KBa3MgTa3N8 in P21/c by DFT-HSE06 => calculated smallest valence-to-conduction band separation at the same k-point 3.30 eV, calculated E$_{g}$^SOC 3.30 eV
Cs$_{2}$LaTh$_{5}$O$_{11}$N in P$\bar{3}$m1 by DFT-HSE06 => volume 17.4 Å3/atom
Cu27Se16 in Pm, (011) surface by DFT-r2SCAN (remark: perhaps lowered by a distortion) => surface energy γ 0.23 J/m²
Pr$_{2}$TcO$_{5}$ in I4/m by the study of doping limits (r2SCAN, against HSE06's band edges) => Fermi-level limit for hole doping, measured upward from the top of the valence band 1.27 eV, n-type doping limit below the CBM -1.19 eV
Y2BiO2 in I4/mmm by DFT-r2SCAN => incompressibility 76 GPa
pyrochlore In$_{2}$Ge$_{2}$O$_{7}$ by DFT-r2SCAN => r2SCAN electronic dielectric constant 4.29
NaU$_{2}$Hf$_{4}$P$_{7}$ in C2/m by DFT-r2SCAN => enthalpy of formation -1.29 eV/atom
Tl$_{2}$Nb$_{4}$O$_{11}$ in C2/c by r2SCAN+rVV10 => mass per unit volume 6.81 g/cm^3, decomposition energy ΔE$_{d}$ (compound minus competing phases) 24 meV/atom, cohesive energy per atom 6.30 eV/atom
ordered Ge$_{0.2}$Si$_{0.8}$ in I4$_{1}$/a by DFT-r2SCAN => mass per unit volume 2.98 g/cm^3, decomposition energy ΔE$_{d}$ (compound minus competing phases) 4 meV/atom, cohesive energy per atom 4.51 eV/atom
Y$_{4}$MgAs$_{4}$Te in I4/mmm by DFT-r2SCAN => net magnetic moment μ 0.00 Bohr magnetons per atom
TiPtSi in F-43m by DFT-r2SCAN => incompressibility 180 GPa
Al8O7Cl8 in Cmm2 by derived from HSE06, and from the study of self-trapping (r2SCAN+rVV10, with the carrier's self-interaction removed) => calculated band gap minus the self-trapped hole level depth 1.96 eV